Calculated properties

Task: estimate the r²SCAN result for Sc3CoC4 on H-terminated diamond(111).
Answer: interface energy E_int 0.07 J/m²

Q: What does r²SCAN give for the AgZn/AlP(001) contact?
A: The interface energy E_int is 0.83 J/m².